Crystal, Space group, Theory, Energy spacing of the two uppermost valence bands [eV]
MoZnMg2N4, I-42m, DFT (r2SCAN), 0.15
C3H6K2N10O4, P-1, r2SCAN+rVV10, 0.11
YO2H2F, P21/m, DFT (r2SCAN), 0.17
C17H19NO2, P21, r2SCAN+rVV10, 0.00
Bi2LaFr3O6, P-3m1, r2SCAN+rVV10, 0.14
GaCs2F5, P4/mmm, DFT (r2SCAN), 0.19
TaY3O7, P-1, DFT (r2SCAN), 0.01
Ac2TbTl3Te6, C2/m, r2SCAN+rVV10, 0.83
ZnTl3K3F8, R-3m, DFT (r2SCAN), 0.00
ordered Pb2AsS3I0.5Cl0.5, Pmn21, r2SCAN+rVV10, 0.13
MgAg2Cs2Br6, R-3m, r2SCAN+rVV10, 0.00
AlGaHgTe4, I-4, r2SCAN+rVV10, 0.00
orthorhombic SnSrO3, Pnma, DFT (r2SCAN), 0.00
AgAl2OCl5, Pbca, DFT (r2SCAN), 0.00
BiK3Se3, P213, r2SCAN+rVV10, 0.00
Ag2PbGeF8, P2/m, DFT (r2SCAN), 0.24
VMgRbO4, F-43m, DFT (r2SCAN), 0.00
Ruddlesden–Popper Ti3La2Li2O10, -, DFT (r2SCAN), 0.00
Sr2PbO8H8, P21/c, DFT (r2SCAN), 0.00
Sr2ScSbO6, P21/c, DFT (r2SCAN), 0.00
Ca6N3H2I, P-3m1, DFT (r2SCAN), 0.00
RuSeS, Pmn21, DFT (r2SCAN), 0.00
BaY2Ge3O10, P21/m, DFT (r2SCAN), 0.00
YPmK2S4, P2/m, r2SCAN+rVV10, 0.00
TmHo2TbN4, P2/m, DFT (r2SCAN), 0.00
Dy2TbK3O6, C2/m, DFT (r2SCAN), 0.00
AlP3O9, Cc, DFT (r2SCAN), 0.10
BiHoRb2S4, P2/m, r2SCAN+rVV10, 0.55
NdAgCs2I6, P-3m1, r2SCAN+rVV10, 0.00
ZnHgMgF6, P-31c, DFT (r2SCAN), 0.00
LiBC2O4F2·2H2O, P21/c, r2SCAN+rVV10, 0.00
VLiO2F2, P21/c, DFT (r2SCAN), 0.00